Simulation summary

HLE17 run on InIrZrMg (space group F-43m, No. 216) finished: electron effective mass = 0.71 mₑ
HLE17 run on AuRb3I2 (space group Immm, No. 71) (remark: doubtful) finished: electron effective mass = 0.80 mₑ